DFT results

Formula	Case	Theory	Remark	Ga 2p3/2 core ionization energy (relative to the vacuum level of the surface with no adsorbate, calibrated using one experimental peak) [eV]
bare a-InGaZnO4 surface	surface Ga atom (bonded to 3 O, and to F of the adsorbate; 1.7 Å below the adsorbate-free surface's top heavy atom; one of 2 alike) beside reacted NF3 (split into NO (with O from the slab, on O), F (on In and Zn) and 2 × F (on Ga)), θ = 0.86 nm⁻²	HSE06 ΔSCF on r²SCAN+rVV10 geometries	its lab check passed, but had no case like this; one small patch, and a learned potential made the glass; its calibration, in a metal, may not carry over; other products may be lower	1123.01